According to transition-state theory on rev-vdW-DF2//r²SCAN+rVV10, the etch step H2O2(g) → H2O (near the surface, with no covalent bond to it) + O (on its neighbour Ge and a further Si), with the surface's Ge-Si parted (the first reaction of H2O2 near the Si-Ge back bond of (*Ge)(*Si)(*SiH)SiH; Ge in place of one of the site's Si neighbours) on (2×1)-reconstructed Si(100) carrying one H on every dimer atom (1.18 nm² cell) (remark: r2SCAN+rVV10 missed its lab check on barriers; another bond may react more easily) has a log10 of the rate of crossing the barrier in s⁻¹ (from the gas at 1 Torr, per free site, 25 °C) of -3.4, a log10 of the rate of crossing the barrier in s⁻¹ (from the gas at 1 Torr, per free site, 250 °C) of -1.0, a log10 of the rate of crossing the barrier in s⁻¹ (from the gas at 1 Torr, per free site, 600 °C) of 0.5, a log10 of the rate constant of crossing the barrier in s⁻¹ (from the adsorbed state, 25 °C) of 2.9 and a log10 of the rate constant of crossing the barrier in s⁻¹ (from the adsorbed state, 250 °C) of 6.7. At the optB88-vdW//r²SCAN+rVV10 level, the reaction Ru(EtCp)2 → Ru(EtCp)* + EtCp* (Ru(EtCp)2 = bis(ethylcyclopentadienyl)ruthenium) at a full inhibitor layer of acetic acid (bound by AcOH → C2H3O* + O* + ½ H2; 3.9 per nm²) on clean (110) facet of Mo (1.54 nm² cell) (remark: not checked against measurements; a product has no bond to the surface, and might desorb; its electronic state is in doubt) shows a reaction energy (from the separated reactants to the adsorbed products) of 0.06 eV. At the PBEsol on HSE06 geometries level, Si-site Cu (CuSi) in sinoite (Si<sub>2</sub>N<sub>2</sub>O) (charge -2, spin 1/2, about C1 symmetry, nucleus: Cu with 1 O at 1.85 Å and 3 N at 1.89 to 2.02 Å, part of the defect and with the most spin) shows a net spin on the atom (in its Voronoi cell) of 0.581 electrons. According to scalar-relativistic r²SCAN, the Ag–Cs pair (neutral atoms, isolated) (lowest electronic state found, spin-unrestricted) has a net number of unpaired spins (1.5 Å apart) of 0.00, a net number of unpaired spins (1.6 Å apart) of 0.00, a net number of unpaired spins (1.8 Å apart) of 0.00, a net number of unpaired spins (2 Å apart) of 0.00, a net number of unpaired spins (2.2 Å apart) of 0.00 and a net number of unpaired spins (2.4 Å apart) of 0.00. At the RPBE//rev-vdW-DF2 level, c-[CCCH<sub>2</sub>CHCCHCH<sub>2</sub>CH]* + O* → c-[CCCH<sub>2</sub>CHCCCH<sub>2</sub>CH]* + OH* on Ir(111) (remark: a much lower path may exist) shows an activation barrier from the separately adsorbed reactants of 1.46 eV. According to optB86b-vdW, a parallel bilayer of H-MoTe2 midway between AbA BcB and AbA CaC stacking (under a vertical pressure of 0.5 GPa, sites lettered from the bottom, anions in capitals) (remark: not checked against measurements; sensitive to the choice of valence shells) has an energy (enthalpy) relative to AbA BcB stacking of 27.08 meV per unit cell and an interlayer spacing between the facing atomic planes of 3.515 Å. At the RPBE//rev-vdW-DF2 level, cyclopentadiene (C5H6) on the mixed Ni/Si termination of NiSi(111) (remark: the same calculation in rev-vdW-DF2 missed its lab check) shows an adsorption energy (negative if bound) of -0.78 eV and a formation energy (against CH4(g) and H2(g)) of 5.72 eV. According to r2SCAN, Sr<sub>3</sub>Al<sub>2</sub>Si<sub>2</sub> in #71 (r2SCAN structure, axes a < b < c) has a ballistic conductance per area (across the (111) plane) of 0.225 ×10¹⁵ S/m². According to r2SCAN, an O atom (bonded to 1 In, 1 Ga and 1 Zn; 2.95 Å from the defect) at interstitial H (charge -1; as H on metal; nearest metals In at 1.8 Å, Ga at 2.7 Å, Zn at 2.8 Å, Ga at 3.1 Å and In at 3.3 Å) in amorphous InGaZnO<sub>4</sub> with a low mass density of 4.75 g cm⁻³ (remark: not checked against measurements; a learned potential made the glass; usually not the lowest form at this charge; without the cell's charged background, about 0.2 eV higher per unit of positive charge; with the core hole its sign may differ) has an initial-state O 1s binding-energy shift (relative to its element's mean in the defect-free film) of 0.50 eV and an initial-state O 1s binding-energy shift (relative to the same atom without the defect) of -0.12 eV. According to vdW-DF2, B<sub>2</sub>H<sub>6</sub>/Pt(111), clean surface (coverage 0.94 per nm², reacted: split into B2H3 (on Pt) and 3 × H (on Pt), 4 B-H bonds opened) has a shortest bond from adsorbate B to surface Pt of 2.12 Å. According to ωB97M-V//ωB97X-D3(BJ), the dissociation of gas-phase SbHBr⁺ into SbBr⁺ and H (remark: not checked against measurements) has a dissociation energy at 0 K of 2.38 eV. According to scalar-relativistic Hartree-Fock, the Ca–Ga pair (neutral atoms, isolated) (lowest electronic state found, classical scattering by the repulsive part of the potential, by centre-of-mass energy) (remark: not checked against measurements) has a momentum-transfer cross section (at 100 eV) of 3.81 Å², a momentum-transfer cross section (at 300 eV) of 2.14 Å², a momentum-transfer cross section (at 1000 eV) of 1.06 Å² and a momentum-transfer cross section (at 3000 eV) of 0.533 Å². At the unimolecular rate theory on PBE0-D3(BJ) level, gaseous RuCl3 (10 Pa in 100 Pa of N2) (remark: the same calculation in ωB97M-V missed its lab check on main-group rates; spin-orbit coupling is treated only roughly) shows a log10 of an upper bound on the total one-step unimolecular decomposition rate in s⁻¹ (100 °C) of -20.2, a log10 of an upper bound on the total one-step unimolecular decomposition rate in s⁻¹ (200 °C) of -13.5, a log10 of an upper bound on the total one-step unimolecular decomposition rate in s⁻¹ (300 °C) of -9.2, a log10 of an upper bound on the total one-step unimolecular decomposition rate in s⁻¹ (400 °C) of -6.2 and a temperature at which an upper bound on the total one-step unimolecular decomposition rate reaches 0.01 s⁻¹ of 630 °C. According to PBEsol on HSE06 geometries, an O–Si defect pair (O<sub>i</sub>–Si<sub>In</sub>) in c-In<sub>2</sub>O<sub>3</sub> (charge +2, spin 1/2, on the In site with 6 O at a mean 2.19 Å, about C1 symmetry, nucleus: In with 6 O at 2.11 to 2.21 Å, 4.47 Å from the atom with the most spin) (remark: the isotropic part lacks core polarization) has an isotropic ¹¹⁵In hyperfine coupling a of -22.1 MHz and an axial ¹¹⁵In hyperfine coupling b (A∥ = a + 2b) of 2.07 MHz. According to DD-PBE0 on HSE06 geometries, a Zn–N defect pair (Zn<sub>i</sub>–N<sub>O</sub>) in wurtzite ZnO (charge +2, spin 1/2, about C1 symmetry, nucleus: Zn with 3 O at 1.88 to 2.04 Å, 1 N at 2.04 Å and 1 Zn at 2.51 Å, 2.04 Å from the atom with the most spin) (remark: the isotropic part lacks core polarization) has an isotropic ⁶⁷Zn hyperfine coupling a of -16.0 MHz and an axial ⁶⁷Zn hyperfine coupling b (A∥ = a + 2b) of 2.16 MHz. At the HSE06 on r²SCAN geometries level, an O atom (neighbours Ga at 1.84 Å (which has 4 O), Zn at 2.04 Å (4 O), Zn at 2.06 Å (4 O), In at 2.20 Å (6 O); 3.68 Å from the defect) at an O vacancy (charge +2; the missing O was bonded to 2 In, 1 Ga and 1 Zn; nearest metals In at 2.0 Å, Zn at 2.2 Å, Ga at 2.3 Å, In at 2.7 Å and Zn at 3.3 Å) in amorphous indium gallium zinc oxide with an atomic ratio of In:Ga:Zn = 1:3:6 (remark: such values missed their lab check; a learned potential made the glass; includes a lasting rearrangement of the glass) shows a quadrupole coupling C_Q of ¹⁷O of -3.47 MHz and a field-gradient asymmetry η of 0.49. According to RPBE//r²SCAN+rVV10, the etch reaction Cu(s) + HI(g) + PMe3(g) → CuI(PMe3)(g) + 0.5 H2(g) of bulk Cu in Fm-3m (remark: only r2SCAN+rVV10 has a lab check's verdict) has an overall reaction energy per atom removed of -0.80 eV. According to harmonic transition-state theory on rev-vdW-DF2, the surface reaction Ti(NH)I_ads → Ti(NH)_ads + I_ads on TiN(100), N/Ti termination (remark: this method missed its lab check on barriers) has a log10 of the forward rate constant in s⁻¹ (200 °C) of -0.7, a log10 of the forward rate constant in s⁻¹ (300 °C) of 1.6, a log10 of the forward rate constant in s⁻¹ (400 °C) of 3.2 and a log10 of the backward rate constant in s⁻¹ (300 °C, per site at unit coverages) of 12.3. At the rev-vdW-DF2//r²SCAN+rVV10 level, the etch step (*Ge)(*GeH)(*Si)SiH + H(g) → (*Ge)(*Si)SiH2 + *GeH• (H• breaking the Si-Ge dimer bond, from the Si side) on 2×1-reconstructed Si<sub>0.5</sub>Ge<sub>0.5</sub>(100) surface, one H per dimer atom (at a site where one Si atom starts bonded to H at 1.49, Si at 2.36, Ge at 2.40, Ge at 2.45 Å, 1.22 nm² cell) (remark: not checked against measurements; one random arrangement of the alloy) shows a reaction energy (from the separated reactants to the product) of -1.58 eV. At the r²SCAN ΔSCF on r²SCAN+rVV10 geometries level, a Cl atom (bonded to Si of the surface) of reacted HCl (split into Cl (on Si) and H (on N)) on clean β-Si<sub>3</sub>N<sub>4</sub>(0001) surface (coverage 0.67 per nm²) (remark: its lab check passed, but had no case like this; the surface is metastable, as it has a lower form; other products may be lower) shows a core-level Cl 2p3/2 binding energy (from the vacuum level of the adsorbate-free surface, calibrated to one measured line) of 204.93 eV. At the HSE06 level, STHs (O-O peroxide defect, q = +2) in a-In-Ga-O (In/Ga = 1/2) (on atoms within a few Å of an O site at the top of the valence band, originally bonded to Ga at 1.84 Å, Ga at 1.88 Å, Ga at 1.96 Å) (remark: a learned potential made the glass; not checked against measurements, and a related check on crystals missed; one site in one model) shows a transition level below conduction band (+2/0) of 1.97 eV and a transition level above valence band (+2/0) of 1.08 eV. According to PBEsol + a Boltzmann size-effect model, L21 AgAuZn<sub>2</sub> (averaged over orientations, single crystal with fully diffuse surfaces) (remark: not checked against measurements; its bulk resistivity comes from a calculation that missed its lab check) has a square-wire resistivity at 295 K (5 nm wide) of 22.6 μΩ cm, a square-wire resistivity at 295 K (10 nm wide) of 14.5 μΩ cm, a square-wire resistivity at 295 K (20 nm wide) of 10.3 μΩ cm and a square-wire resistivity at 295 K (50 nm wide) of 7.82 μΩ cm. According to LDA, polar orthorhombic (Pca21) Hf0.5Zr0.5O2 with La on 6.25% of the cation sites and compensating vacancies on 1.56% of the O sites (stress-free, one quasi-random Hf15Zr15La2O63 cell, single domain, axis 1 the long one and 3 along the polarization as counted from fluorite) (remark: not checked against measurements) has an elastic constant C11 of 379 GPa, an elastic constant C22 of 370 GPa, an elastic constant C33 of 363 GPa, an elastic constant C23 of 130 GPa, an elastic constant C13 of 127 GPa and an elastic constant C12 of 155 GPa. According to HSE06-D3//r²SCAN+rVV10, NH3 adsorbed on fluorinated hexagonal La2O3(0001), with 15.0 F per nm² (coverage 0.83 per nm², intact) (remark: not checked against measurements; one of several forms of this termination; the surface is metastable, as it has a lower form) has an adsorption energy (negative if bound) of -0.92 eV.